First-principles data

rev-vdW-DF2//r²SCAN+rVV10 predicts that EtOH adsorbed on Si(111), with one H on each top Si atom (adsorbed as the whole molecule, 0.87 per square nanometre) (remark: not checked against measurements) has an adsorption energy, negative when adsorption is favourable of -0.21 eV.
a collision-limit estimate on PBE0-D3(BJ) predicts that the gas-phase reaction NF2Cl → NF2 + Cl (remark: not checked against measurements) has a common logarithm of an upper bound on the high-pressure-limit rate constant in s⁻¹ at 200 °C of 1.3, a common logarithm of an upper bound on the high-pressure-limit rate constant in s⁻¹ at 300 °C of 4.0 and a common logarithm of an upper bound on the high-pressure-limit rate constant in s⁻¹ at 400 °C of 5.8.
RPBE on rescaled rev-vdW-DF2 geometries gives one hafnium atom incorporated on the molybdenum sublattice of tetragonal MoSi2 at 3.1 Å below the silicon-terminated (112) face (remark: the same calculation in rev-vdW-DF2 missed its lab check on pure metals) a Hf_Mo defect formation energy with chemical potentials from solid Hf and solid Mo of 0.83 eV and a ΔE_seg (this site minus the equivalent site at 5.0 Å depth) of -0.38 eV.
RPBE ΔSCF on r²SCAN+rVV10 geometries predicts that a C atom (bonded to 3 H and B) of intact adsorbed BMe3 on bare RuAl(110) (coverage 1.00 per nm²) (remark: its lab check passed, but had no case like this) has a binding energy of the C 1s photoemission line (zero at the Fermi level, calibrated using one measured line) of 283.40 eV.
transition-state theory on HSE06-D3(BJ)//r²SCAN+rVV10 predicts that the reaction O-H* + HfCp2Me2 → O-Hf(C5H5)Me2* + CpH (HfCp2Me2 = bis(cyclopentadienyl)dimethylhafnium) on amorphous MoO3, OH coverage 4.1 nm⁻² (native MoOx model) (supercell area 1.46 nm², p_gas = 10 Pa) (remark: r2SCAN+rVV10 missed its lab check on sticking probabilities; an upper limit; from a constrained structure, not a true saddle; one patch of a glass that a learned potential made; with estimated vibrations) has a log10 of the net rate per site in s⁻¹ at 150 °C, ignoring competing reactions of -8.4, a log10 of the net rate per site in s⁻¹ at 250 °C, ignoring competing reactions of -7.2, a log10 of the net rate per site in s⁻¹ at 350 °C, ignoring competing reactions of -6.3 and a log10 of the net rate per site in s⁻¹ at 450 °C, ignoring competing reactions of -5.7.
DFT-HSE06 predicts that cubic TiBe (Pm-3m, #221) (crystal structure from r2SCAN) (remark: it may really have a gap in this method) has a resistivity–mean free path product, constant-λ approximation of 31.6 ×10⁻¹⁶ Ω m².
optB88-vdW//rev-vdW-DF2 predicts that scission of CH2N* into HCN* and H* on the (011) face of PtSi terminated by Si (axes b < a < c) (remark: the same calculation in rev-vdW-DF2 missed its lab check) has an ETS − EIS, with the adsorbed reactant as initial state of 1.12 eV.
RPBE//rev-vdW-DF2 gives the surface reaction CH3CNHCH3_ads → CH3CNHCH2_ads + H_ads on single-crystal Ir(111) (remark: not checked against measurements) a reaction energy with each species adsorbed separately of -0.17 eV.